Computed values

According to GGA-PBEsol, lithium indium oxide [P3m1, no. 156] (remark: without LO-TO splitting) has a highest optical phonon frequency at Γ of 581 cm-1.

According to GGA-PBEsol, RbZnAs [P63/mmc] (remark: without LO-TO splitting) has a highest optical phonon frequency at Γ of 238 cm-1.